First-principles data

formula	space group	theory	heat of formation [eV/atom]
CoRuP	P-62m	DFT-r2SCAN	-0.45